DFT results

1. LuHf₂NbO₈ (#35): GGA-PBE harmonic mean of the directional hole effective masses 2.453 mₑ
2. γ-silver sulfoiodide: GGA-PBEsol harmonic mean of the directional hole effective masses 0.963 mₑ